Computed values

| Formula | Symmetry | Case | Method | Result |
|---|---|---|---|---|
| KSi | P3m1 | - | MN15-L | electronic density of states near the Fermi level (within about 0.2 eV) 0.394 states/eV per atom; average vF 3.339 10⁵ m/s |
| BaAuSnGe2 | I4mm | - | PBEsol | bulk elastic modulus 66 GPa |
| K2GeMoN4 | I-4 | - | MACE-MPA-0 (machine-learned potential) | formation energy from the elements -0.37 eV atom⁻¹ |
| In3GaSe2S2 | R3m | at 6 GPa | rVV10 | volume per atom 24.2 Å³/atom |
| RbMgAgTe2 | I-4m2 | +1% uniaxial strain along [001], other dimensions held | DD-r2SCANH | computed band gap 2.95 eV |
| InGaAl2Sb3As | Cm | - | PBEsol | bulk elastic modulus 53 GPa |
| ScNbRu4 | F-43m | - | PBEsol | electronic density of states near the Fermi level (within about 0.2 eV) 1.093 states/eV per atom; polycrystalline shear modulus in the Voigt-Reuss-Hill approximation 72.02 GPa; Young's modulus E in the Hill approximation 196.7 GPa; elastic stiffness coefficient c11 313.3 GPa; elastic stiffness coefficient c12 208.6 GPa; elastic stiffness coefficient c44 89.20 GPa |
| CsRbCd2P2 | P4mm | -0.8% biaxial strain in the (001) plane | LDA | ΔE vs. the undeformed cell 0.804 meV per atom; average in-plane stress (tensile positive) -0.566 GPa |